formula & space group & system & functional & remark & result \\
\hline
Pt2Te & P63/mmc & (0001) surface, 8.7 Å film & rVV10 & - & N(E) within ~0.2 eV of EF 0.558 states/eV per atom \\
K2MgCoH6 & P-3m1, no. 164 & (11-20) facet, 8.6 Å film & DFT-r2SCAN & - & N(E) within ~0.2 eV of EF 0.332 states/eV per atom \\
CoGe2 & C2/m, no. 12 & (1 0 0) facet, 14.4 Å film & DFT-r2SCAN & - & N(E) within ~0.2 eV of EF 0.464 states/eV per atom \\
TiSnSSe3 & Cm, no. 8 & two-dimensional structure, 1 layer & rVV10 & - & N(E) within ~0.2 eV of EF 0.236 states/eV per atom \\
Ti2MoSb & P4/mmm & (110) surface, 12.0 Å film & DFT-r2SCAN & - & N(E) within ~0.2 eV of EF 0.817 states/eV per atom \\
Ir3Zn2 & R-3m & (10-11) surface, 7.1 Å film & DFT-r2SCAN & - & N(E) within ~0.2 eV of EF 0.857 states/eV per atom \\
EuGa4 & I4/mmm & (100) surface, 6.5 Å film & DFT-HSE06 & doubtful & N(E) within ~0.2 eV of EF 0.421 states/eV per atom; spin polarization around the Fermi energy -8.69 % \\
Sr8Ag & I4/mmm, no. 139 & (0 0 1) facet, 8.8 Å film & r²SCAN+D4 & doubtful & N(E) within ~0.2 eV of EF 1.089 states/eV per atom \\
Mg2Ru2P & P4/mbm, no. 127 & - & DFT-r2SCAN & - & N(E) within ~0.2 eV of EF 0.299 states/eV per atom \\
Ba3Pd3Cu & C2/m, no. 12 & (0 0 1) facet, 14.9 Å film & DFT (LDA) & - & N(E) within ~0.2 eV of EF 0.331 states/eV per atom \\
LuSn2 & - & (001) surface slab, about 8 Å thick & DFT-PBEsol & - & N(E) within ~0.2 eV of EF 0.516 states/eV per atom \\
MgHfAs2 & R3m, no. 160 & - & DFT (LDA) & - & N(E) within ~0.2 eV of EF 0.245 states/eV per atom; ⟨vF⟩ 6.290 10⁵ m/s \\
TiAg & - & (101) film, about 14 Å thick, with Cd for the outermost Ag & DFT-PBEsol & - & N(E) within ~0.2 eV of EF 0.790 states/eV per atom \\
AuZn2Ga & P4/mmm, no. 123 & (1 1 0) facet, 12.3 Å film & r²SCAN+SOC & - & N(E) within ~0.2 eV of EF 0.249 states/eV per atom \\
Ti4Rh5Al & P4/mmm, no. 123 & - & r²SCAN+SOC & - & N(E) within ~0.2 eV of EF 0.893 states/eV per atom \\
HfTaGe & P4/nmm & (001) surface, 14.8 Å film & DFT-PBEsol & - & N(E) within ~0.2 eV of EF 1.044 states/eV per atom \\
Sc4PtCu2Al & R-3m, no. 166 & (11-20) facet, 6.9 Å film & DFT-r2SCAN & - & N(E) within ~0.2 eV of EF 0.853 states/eV per atom \\
BaPd2Ge & P63/mmc, no. 194 & - & DFT-r2SCAN & - & N(E) within ~0.2 eV of EF 0.600 states/eV per atom \\
Ta5VMo4 & P4/mmm, no. 123 & (1 0 1) facet, 9.4 Å film & BEEF-vdW & - & N(E) within ~0.2 eV of EF 1.035 states/eV per atom \\
ZrV2Ga4 & I4/mmm & (101) surface, 8.0 Å film & DFT-PBEsol & - & N(E) within ~0.2 eV of EF 0.889 states/eV per atom \\
Ca2Pd6Ga & C2/m, no. 12 & (0 0 1) facet, 5.9 Å film & DFT (LDA) & - & N(E) within ~0.2 eV of EF 0.287 states/eV per atom \\
ordered FeGe0.5Si0.5 & P4/mmm, no. 123 & - & DFT-PBEsol & - & N(E) within ~0.2 eV of EF 0.319 states/eV per atom; Hill shear modulus 79.47 GPa; aggregate Young's modulus Y (VRH) 213.7 GPa; C11 408.8 GPa; C12 135.1 GPa; C13 149.7 GPa \\
Ag2CuSbTe4 & I-42m, no. 121 & - & DFT-HSE06 & - & N(E) within ~0.2 eV of EF 0.155 states/eV per atom \\
Pd6BBi2 & Fm-3m, no. 225 & - & DFT-PBEsol & doubtful & N(E) within ~0.2 eV of EF 0.506 states/eV per atom \\
Sr2Ag & C2/m, no. 12 & (0 0 1) facet, 7.5 Å film & DFT-r2SCAN & - & N(E) within ~0.2 eV of EF 0.909 states/eV per atom \\
Mg2PdSn2 & - & (101) surface slab, about 9 Å thick (on the ordered crystal's own axes) & DFT-r2SCAN & - & N(E) within ~0.2 eV of EF 0.192 states/eV per atom \\
BaRhCu2 & R3m, no. 160 & (11-20) facet, 4.3 Å film & DFT (LDA) & - & N(E) within ~0.2 eV of EF 0.589 states/eV per atom \\
ScIrGa & Pnma, no. 62 & (0 0 1) facet, 3.7 Å film & DFT-HSE06 & - & N(E) within ~0.2 eV of EF 0.319 states/eV per atom \\
Nb4Mo & I4/m & (100) surface, 10.9 Å film & DFT-PBEsol & - & N(E) within ~0.2 eV of EF 1.082 states/eV per atom \\
HfIrSn & F-43m, no. 216 & (1 1 0) facet, 8.9 Å film & mBEEF & - & N(E) within ~0.2 eV of EF 0.946 states/eV per atom \\
V4W3Cr & P4/mmm, no. 123 & (1 1 0) facet, 6.4 Å film & HISS & - & N(E) within ~0.2 eV of EF 0.712 states/eV per atom \\
WCr & Imma & (001) surface, 8.5 Å film & HISS+SOC & - & N(E) within ~0.2 eV of EF 0.534 states/eV per atom \\